Simulation summary

With optB88-vdW//r2SCAN+rVV10, we obtain for the reaction Ru(acac)2(CO)2 → C12H13O6Ru* + H* (by C-H scission; Ru(acac)2(CO)2 = bis(acetylacetonato)dicarbonylruthenium) on bare W(110) (1.48 nm² cell) (remark: not checked against measurements) a ΔE_rxn (separated reactants → adsorbed products) of -4.37 eV.
Calculations on Y-doped wurtzite Al0.83Sc0.17N with Y on 4.17% of cation sites (stress-free, one quasi-random Al38Sc8Y2N48 cell) with r2SCAN+rVV10 (remark: this method missed its lab check) yield an in-plane optical dielectric constant (perpendicular to c) of 4.74 and an electronic dielectric constant along [0001] of 4.90.
With r2SCAN, we obtain for a Rh_Ga center in monoclinic IGZO (InGaZnO4) (space group No. 10) (with its cations ordered, in its lowest form at each charge) (remark: the supercell may bias an open shell's anisotropy; not checked against measurements) a dE_f/dε for biaxial strain in the (001) plane, tension positive, q = 0 of -82 meV/% and a strain coefficient of the formation energy for uniaxial stress along [100], tension positive, charge state q = 0 of -19 meV/%.
Calculations on an interstitial molybdenum impurity in amorphous hydrogenated silicon-rich nitride (SiN:H, 13% H) (Fermi level at mid-gap) with PBEsol on r2SCAN geometries (remark: not checked against measurements; the glass is a bond-switching model; no lower charge was tried) yield an energetically favored charge state of 0.00 e.
Calculations on a Si_i center in sapphire (aluminum oxide) with G₀W₀@r2SCAN + r2SCAN relaxation energies (remark: a lower state may be missing; an unsure finite-size correction; the host's gap may be too narrow; not converged with the cell's size; not checked against measurements) yield a transition level ε(4+/3+) measured from the VBM of 4.92 eV and a transition level ε(3+/2+) measured from the VBM of 5.21 eV.
With HSE06 on r2SCAN geometries, we obtain for an In atom (neighbours O at 2.06, 2.08, 2.14, 2.19 and 2.20 Å; nearest metal In at 3.19 Å; 2.48 Å from the defect) at interstitial H (charge 0; as H on metal; nearest metals Zn at 1.7 Å, In at 2.1 Å, In at 2.5 Å, Zn at 2.9 Å and Zn at 3.0 Å) in amorphous In-Zn oxide (In:Zn = 1:2) (remark: a learned potential made the glass; the structure isn't a minimum in HSE06; this form is never the stable one in HSE06) an atomic s spin population ρs in the PAW sphere of -0.003 electrons, a l = 1 projected spin population in the atom's PAW augmentation sphere of -0.003 electrons and a d-orbital spin population in the atom's PAW sphere of 0.001 electrons.
Calculations on the gas-phase electron-impact dissociative ionization SnCl(OH) + e⁻ → OH⁺ + SnCl + 2e⁻ with CCSD(T)//ωB97X-D3(BJ) (remark: not checked against measurements) yield a 0 K thermochemical threshold energy of 16.97 eV.
With LAK, we obtain for cubic Y3PbC (space group No. 221) (r2SCAN structure) an average Fermi velocity of 4.56 ×10⁵ m/s.
Calculations on the gas-phase reaction Al(CH3CH(CH3)O)(CH3)2 + Si(OH)(NH2)3 → Al(CH3CH(CH3)O)(OSi(NH2)3)(CH3) + CH4 (second reactant: a molecular model of a silanol on nitride; surface modeled: silicon nitride) with r2SCAN-D4//ωB97X-D3(BJ) (remark: not checked against measurements; the new group bends back onto the metal, which a surface may not allow) yield an enthalpy of reaction at 298 K of -211.3 kJ/mol.
With harmonic transition-state theory on r2SCAN+rVV10//rev-vdW-DF2, we obtain for the breakup of surface-bound SiHCl2 into surface-bound SiHCl and Cl fragments on (021)-oriented, Si-terminated C49 TiSi2 (crystal axes chosen so that a < c < b) (remark: the same calculation in rev-vdW-DF2 missed its lab check on barriers) a log₁₀ of the forward rate constant kf (s⁻¹) at 200 °C of 5.6, a log₁₀ of the forward rate constant kf (s⁻¹) at 300 °C of 6.8, a log₁₀ of the forward rate constant kf (s⁻¹) at 400 °C of 7.6 and a log10 of the reverse reaction rate per site in s⁻¹ at unit coverages and 300 °C of 2.0.
Calculations on an extra Al atom in amorphous Na2Si2O5 (Fermi level at mid-gap) with DD-PBE0 on r2SCAN geometries (remark: not checked against measurements; a learned potential made the glass) yield an energetically favored charge state of 3 e.
With transition-state theory on rev-vdW-DF2//r2SCAN+rVV10, we obtain for the reaction SiH3Me → SiH2Me* + H* (SiH3Me = methylsilane) on Ge(100) (2×1) reconstructed surface with every dimer atom capped by one H (1.28 nm² cell, gas at 10 Pa) (remark: this method missed its lab check on sticking probabilities; with estimated vibrations) a log10(k/s⁻¹) from the adsorbed state at 250 °C of -2.8.
With transition-state theory on r2SCAN+rVV10, we obtain for the reaction Si-H + NH3 → Si-NH2 + H2 of one molecule with one Si-H bond in amorphous SiCN:H with a hydrogen content of 39 at.% (simulation cell Si36N22C28H54) (at one 1.49 Å bond picked as typical, with the attacked Si bonded to 2 H and 2 C, and the leaving H to 1 Si) (remark: not checked against measurements; the glass is a bond-switching model; may be several orders of magnitude too high; no tunnelling or back reaction) a base-10 logarithm of the unimolecular rate constant in s⁻¹ for reaction of the pre-reactive complex at 25 °C of -22.2.
Calculations on a Ga atom (bonded to 5 O; 3.93 Å from the defect) at an O vacancy holding one H (charge +1; as H on metal; the missing O was bonded to 2 In, 1 Ga and 1 Zn; nearest metals Ga at 1.7 Å, In at 2.1 Å, In at 2.6 Å, Zn at 2.6 Å and Ga at 3.7 Å) in amorphous indium gallium zinc oxide with an atomic ratio of In:Ga:Zn = 1:3:2 with HSE06 on r2SCAN geometries (remark: such values missed their lab check; a learned potential made the glass) yield a nuclear quadrupole coupling constant C_Q of ⁷¹Ga of -14.6 MHz.
Calculations on a free-standing Hf0.5Zr0.5O2 slab (parent phase: polar orthorhombic Pca21, orientation: (110), cation layers: 8) (polar axis c, Hf and Zr in alternate planes, with 1 × (O replaced by 2 Cl) on each face per 37 Å² cell) with one-shot HSE06 on r2SCAN+rVV10 orbitals and geometries (remark: not checked against measurements; the k-mesh can miss a band edge) yield an IP (average of both sides) of 9.04 eV, a mean electron affinity of the two faces of 3.83 eV and a theoretical energy band gap (counting any surface states) of 5.22 eV.
With r2SCAN-D4//ωB97X-D3(BJ), we obtain for the gas-phase dissociation Ta(CH2Ph)Cl4 → Ta(CH2Ph)Cl3 + Cl (remark: not checked against measurements) a 0 K bond dissociation energy of 3.88 eV.
Calculations on an O vacancy near the interface of amorphous Al2O3 on amorphous In3GaZn2O8 (5.2 Å into the amorphous In3GaZn2O8 from interface 2, at a site bonded to 2 In + 2 Zn) with HISS (remark: one site in one model; shallow levels aren't counted; a lower structure may be missing) yield an equilibrium charge state for EF = E_VBM of a-In3GaZn2O8 of 2 e and a most stable charge state when EF lies at the CBM of a-In3GaZn2O8 of 0.00 e.
Calculations on the gas-phase dissociative electron attachment e⁻ + ZnH(OtBu) → Zn(OtBu)⁻ + H with B2GP-PLYP-D3(BJ)//ωB97X-D3(BJ) (remark: not checked against measurements) yield a 0 K thermochemical threshold energy of 1.72 eV.
With PBE0-D3(BJ)//ωB97X-D3(BJ), we obtain for the gas-phase dissociation GaMe2(iBu) → GaMe(iBu) + CH3 (remark: not checked against measurements) a 0 K bond dissociation energy of 3.11 eV.
Calculations on the gas-phase reaction P(NHtBu)3 → P(NHtBu)2 + NHtBu with ωB97M-V//PBE0-D3(BJ) (remark: not checked against measurements) yield an enthalpy of bond dissociation at 298 K of 319.5 kJ/mol, a ΔG (298 K, 1 bar) of 252 kJ/mol, a ΔG (500 K, 1 bar) of 204 kJ/mol and a ΔG (700 K, 1 bar) of 157 kJ/mol.
With r2SCAN+rVV10, we obtain for Al(111) + 7.3 O/nm² (adsorbed on the bare surface) (0.83 nm² cell) (remark: from a provisional projection) a mean ICOHP in the starting surface of the aluminum–aluminum back bonds that remain intact, surface Al subsequently bonded to 1 added O of -1.97 eV and an avg. ICOHP (Al–Al back bonds, intact), after modification, surface Al bound to 1 added O of -1.82 eV.
Calculations on the N-doped Σ7 (0001) twist grain boundary of hcp Ru (interstitial, 0.75 solute atoms per nm²) with r2SCAN (remark: the solute changed the boundary's structure) yield a shortest nitrogen-ruthenium distance of 2.04 angstrom, a Bader charge on the nitrogen solute of -1.10 e and a grain boundary expansion relative to the clean boundary, measured along the boundary normal of 0.05 angstrom.
Calculations on the reaction [C2H3O2]* + Mo(MeCp)(CO)2(NO) → [C2H3O2]Mo(MeCp)(CO)(NO)* + CO (Mo(MeCp)(CO)2(NO) = dicarbonyl(methylcyclopentadienyl)(nitrosyl)molybdenum) at a full inhibitor layer of acetic acid (bound by AcOH → C2H3O2* + ½ H2; 5.6 per nm²) on clean TiN(100) surface (1.78 nm² cell) with r2SCAN+rVV10 (remark: an unconfirmed saddle; other bonds change too) yield a Bader charge of the reacting O atom at the transition state of -1.24 e, a Bader charge of the reacting Mo atom at the transition state of 1.64 e and a Bader charge of the reacting C atom at the transition state of 1.02 e.
With r2SCAN, we obtain for a P_O center in monoclinic hafnia (space group No. 14) (charge -1, on the O site with 3 Hf at 2.04 to 2.14 Å) (remark: such values missed their lab check) an O 1s binding energy shift relative to defect-free bulk in the initial-state approximation (single atom 3.1 Å from the defect centre) of -0.19 eV, a mean initial-state O 1s binding energy shift of 2 atoms at 3.2 Å from the defect centre, relative to the pristine crystal of -0.10 eV and an O 1s binding energy shift relative to defect-free bulk in the initial-state approximation (single atom 4.7 Å from the defect centre) of -0.31 eV.
With B2GP-PLYP-D3(BJ)//ωB97X-D3(BJ), we obtain for the NbCl2⁺ + O + 2e⁻ channel in electron ionization of gaseous NbOCl2 (remark: not checked against measurements) a 0 K thermochemical threshold energy of 15.55 eV.
With rev-vdW-DF2//r2SCAN+rVV10, we obtain for the reaction HI(g) → I(surface) + 1/2 H2(g) on I-adsorbed NiAl(110) (θ = 1.1 I/nm², initially adsorbate-free surface) (0.92 nm² cell) (remark: r2SCAN+rVV10 missed its lab check) a mean energy of reaction for building up this coverage from zero of -1.56 eV.
Calculations on polar orthorhombic (Pca21) Hf0.5Zr0.5O2 with Ga on 6.25% of the cation sites and Ta on 6.25% of the cation sites (stress-free, one quasi-random Hf14Zr14Ga2Ta2O64 cell, lowest unconstrained path found for polarization reversal in 32 formula units) with LDA (remark: not checked against measurements) yield a switching barrier Eb of 28.9 meV per formula unit.
Calculations on regular Ga-O bond near the a-Al2O3/a-InGaZnO4 interface (2.3 Å into the amorphous InGaZnO4 from interface 1, total charge 0, reaction: among the atoms of Ga-O + H2, a step that breaks Ga-O, In-O, In-O, In-O, Zn-O, Zn-O, Zn-O, O-Al and H-H and forms In-O, In-O, Zn-O, Zn-H, Zn-O, O-H and O-Al) with r2SCAN (remark: one path at one site in one model; may include a change elsewhere in the stack; not checked against measurements) yield an initial-state energy on the reaction path, measured from the bare neutral site and isolated H2 of 0.48 eV and an energy of the reaction-path end point relative to the neutral site and H2 at infinite separation of 1.16 eV.
Calculations on polar orthorhombic ZrO2 (space group 29) with cation-site Sc at 6.25% and compensating O vacancies on 1.56% of the O sublattice ((111) film at -1% biaxial strain, one quasi-random Zr30Sc2O63 cell, uniform polarization reversal with oxygen crossing the cation planes, through Pbcm) with PBEsol (remark: the same calculation in r2SCAN+rVV10 missed its lab check; real films switch at far lower fields) yield a theoretical intrinsic coercivity from the steepest slope of the polarization-reversal path, forward of 15.0 MV/cm and an intrinsic coercive field from the maximum slope of the switching path, backward of 14.3 MV/cm.
With rev-vdW-DF2//PBE0-D3(BJ), we obtain for the gas-phase reaction Ta((CH3)3CN)(N(CH3)2)3 → Ta((CH3)3CN)(CH3NCH2)(N(CH3)2) + HN(CH3)2 (remark: the same calculation in ωB97M-V missed its lab check on main-group barriers; the saddle lies below the separated products) an activation enthalpy at 298 K (one step) of 141.9 kJ/mol.
With transition-state theory on rev-vdW-DF2//r2SCAN+rVV10, we obtain for the reaction O-H* + HfCp(NMe2)3 → O-Hf(C5H5)(NMe2)2* + HNMe2 (HfCp(NMe2)3 = (cyclopentadienyl)tris(dimethylamido)hafnium) on amorphous MoO3 with 4.1 OH per nm² (a model of molybdenum's native oxide) (1.46 nm² cell, gas at 10 Pa) (remark: this method missed its lab check on sticking probabilities; an upper limit; no saddle was found; one patch of a glass that a learned potential made) a log10 of the reaction probability at 250 °C of 0.0.
Calculations on AlEt3 adsorbed on bare Mo(110) (coverage 0.89 per nm², reacted: split into AlC4H10 (on Mo) and C2H5 (on Mo), 1 Al-C bond opened) with r2SCAN+rVV10 (remark: this method missed its lab check; counts from the monomer, though the vapour can be largely dimers; other products may be lower) yield a reactive chemisorption energy, gas-phase reference (negative = exothermic) of -3.12 eV.